| crystal | symmetry | method | calculated min. direct gap [eV] |
|---|---|---|---|
| HfGeSi4N8 | R3m | GFN1-xTB (tight binding) | 1.843 |